Computed values

Q: What does DFT-r2SCAN give for Au2PtY (#63)?
A: The Y 4d partial density of states at the Fermi level per eV per Y atom is 0.38, the Pt 5d partial density of states at the Fermi level per eV per Pt atom is 0.21 and the Au 5d partial density of states at the Fermi level per eV per Au atom is 0.067.

Q: What does DFT-r2SCAN give for GaNiV4 (#65)?
A: The Ga quadrupolar coupling constant CQ (absolute value) is 24.6 MHz and the highest pure quadrupole resonance frequency of gallium is 13.6 MHz.

Q: What does DFT-HSE06 give for YBiO4 (P2/c)?
A: The calculated Eg is 2.16 eV.

Task: estimate the DFT-r2SCAN result for AlAuPdZn (#99).
Answer: volume 14.9 Å³ per atom